The neutral Hᵢ defect in TaIr (space group P4/mmm, tetragonal) (supercell size: 32 atoms, chemical potential limit: Ta-rich) was studied in GGA-PBEsol, where its formation energy equals -0.01 eV. Within GGA-PBEsol, V₈AlGe₂ (space group C2/m, monoclinic) is found to have a density of states within about 0.4 eV of the Fermi level of 0.850 states/eV per atom. L12 YbTl₃(111) surface (8.2 Å thick film) was studied in r²SCAN, where its surface energy equals 0.51 J/m². Nb substituting for Ti in C15 TiCo2 (space group Fd-3m) (1 in 8) was studied in GGA-PBEsol, where its substitution energy equals 0.48 eV. Within MS-PBEl, ScRuGa3 (space group Pm-3m) is found to have a density of states within about 0.4 eV of the Fermi level of 0.346 states/eV per atom. A (001) film of MgAs2 (about 8 Å thick, with Sb for the outermost As) was studied in r²SCAN, where its electron affinity equals 3.29 eV. The neutral Zn_Rh defect in MgRh₄Zn₂Ge (space group P4/mmm, tetragonal) (32-atom simulation cell) was studied in HSE, where its density of states within about 0.4 eV of the Fermi level equals 0.161 states/eV per atom. TiGe₃O₈ (space group Pmmm, orthorhombic) was studied in DD-PBE0, where its computed widest gap near the Fermi level equals 3.425 eV and its computed gap between filled and empty levels equals 3.425 eV. A neutral Te vacancy (site 2 of 2) in Pt5S5Se3Te2 (space group P3m1) (45-atom cell, from the pure elements) was studied in rVV10, where its formation energy equals 1.35 eV. Within HSE, the neutral V_Ga defect (site 2 of 3) in MgY₄Ga₃ (space group P4/mmm, tetragonal) (32-site supercell, all Δμ = 0 relative to the elemental phases) (remark: doubtful: it includes the strain energy of another functional's geometry) is found to have a formation energy of 2.58 eV. Within HSE03, Ir2Cu3Al5 (space group C2/m) is found to have a density of states within about 0.4 eV of the Fermi level of 0.283 states/eV per atom. Within HSE, the (100) surface of Cd3Zn2S5 (space group C2) (8.9 Å film) is found to have an ionization potential of 6.67 eV. Within HSE, PdAu(100) surface (space group Pmma, orthorhombic) (9.3 Å thick film) (remark: doubtful: it includes the strain energy of another functional's geometry) is found to have a surface energy of 1.05 J/m². The (010) surface of Ta4Pd (space group Fmmm) (6.7 Å film) was studied in r²SCAN, where its mean distance to the nearest neighbour equals 2.776 Å, its distance between the film's outermost nuclei equals 4.540 Å and its shortest distance between two atoms equals 2.712 Å. Within SevenNet-0 (machine-learned potential), HfNbMnCo(110) surface (space group F4̄3m, cubic) (4.3 Å thick film) is found to have a surface energy of 2.04 J/m². Within GGA-PBEsol, a neutral Ni-on-Ga antisite (site 1 of 4) in Ce2NiGa10 (space group I4/mmm) (26-atom cell, from the pure elements) is found to have a formation energy of -0.73 eV. LaMgPd2Hg (space group F222) was studied in r²SCAN, where its lattice constant a equals 5.786 Å, its lattice constant b equals 5.775 Å, its lattice constant c equals 12.94 Å, its density equals 8.859 g/cm³, its mean distance to the nearest neighbour equals 2.821 Å and its mean distance from La to its 8 nearest neighbours equals 3.184 Å. Within HSE, Ba₂SrFeO₆(100) surface (space group I4/m, tetragonal) (11.8 Å thick film) (remark: doubtful: it includes the strain energy of another functional's geometry) is found to have a surface energy of 0.75 J/m². Si substituting for Sb (4-fold site) in La2Ni4GeSb3 (space group P-4m2) (1 in 12) was studied in LDA (remark: doubtful: it includes the strain energy of another functional's geometry), where its substitution energy equals -0.53 eV. The Ge_V defect in calcium orthovanadate (space group C2/m, monoclinic) (1/8 substitution) was studied in GGA-PBEsol, where its net spin moment of the cell equals 0.999 μB and its largest spin moment on one atom equals 0.326 μB. Within r²SCAN, MnCo5Ga2 (space group I4/mmm) is found to have a bulk modulus of 189 GPa. Within HSE, a neutral Ge vacancy (site 1 of 2) in Ge2Si3C3 (space group Pm) (32-atom cell, from the pure elements) (remark: doubtful: it includes the strain energy of another functional's geometry) is found to have a formation energy of -0.34 eV. Within BEEF-vdW, Pb₆SnSe₂Te₅ (space group I4mm, tetragonal) (remark: doubtful: it includes the strain energy of another functional's geometry) is found to have a formation energy of -0.43 eV per atom. Within r²SCAN+SOC, a neutral Au-on-Y antisite in LaYAuZn (space group P4mm) (32-atom cell) is found to have a density of states within about 0.4 eV of the Fermi level of 0.767 states/eV per atom. Within HSE, the neutral V_Cu defect (site 3 of 3) in RuCu₃Al₆ (space group P3m1, trigonal) (40-site supercell, all Δμ = 0 relative to the elemental phases) (remark: doubtful: it includes the strain energy of another functional's geometry) is found to have a formation energy of 1.56 eV. Within r²SCAN+rVV10, Zr₃ZnN (space group Cmcm, orthorhombic) is found to have a volume of 17.0 Å³ per atom. Within HSE, Pd₃Ag₄(100) surface (space group Immm, orthorhombic) (5.6 Å thick film) (remark: doubtful) is found to have a density of states within about 0.2 eV of the Fermi level of 0.208 states/eV per atom. The (001) surface of SrZnCl4 (space group I41/a) (7.1 Å film) was studied in HSE, where its computed smallest direct gap equals 5.954 eV. Within HISS, Li₂BaSrSb₂(112̄0) surface (space group P3̄m1, trigonal) (12.1 Å thick film) is found to have an electron affinity of 2.26 eV. The Li_Cu defect (next to 2 Cu and 10 Pd) in Pd₅Cu₃ (space group Cmmm, orthorhombic) (1/12 substitution) was studied in GGA-PBEsol, where its density of states within about 0.4 eV of the Fermi level equals 0.892 states/eV per atom. Within GGA-PBEsol, the Cr_Mn defect in Na₂MnSnSe₄ (space group I4̄, tetragonal) (1/4 substitution) is found to have a net spin moment of the cell of 1 μB and a largest spin moment on one atom of 4.148 μB. Ti₆SiC₂ (space group P6̄, hexagonal) was studied in r²SCAN, where its density equals 4.867 g/cm³, its mean distance to the nearest neighbour equals 2.346 Å, its lattice constant a equals 6.479 Å, its lattice constant c equals 3.184 Å, its mean distance from Si to its 9 nearest neighbours equals 2.622 Å and its mean distance from C to its 9 nearest neighbours equals 2.399 Å.